{"formula": "Ag2 As1 Cu1 S2 Se2 (1 1 0)", "sg": "Pmn2_1", "xc": "r2SCAN+rVV10", "remark": "perhaps lowered by a distortion", "surface energy γ [J/m²]": 0.33}
{"formula": "praseodymium cadmium phosphide PrCd3P3", "sg": "P6_3/mmc", "case": "(0001)-oriented surface", "xc": "r2SCAN", "remark": "may be polar", "surface energy γ [J/m²]": 0.70}
{"formula": "iron cobalt boride Fe5CoB2", "sg": "Pmn2_1", "case": "(1 2 0)-oriented surface", "xc": "r2SCAN", "surface energy γ [J/m²]": 2.78}
{"formula": "calcium palladium oxide CaPd3O4", "sg": "Pm-3n", "case": "(1 1 1)-oriented surface", "xc": "r2SCAN", "surface energy γ [J/m²]": 1.58}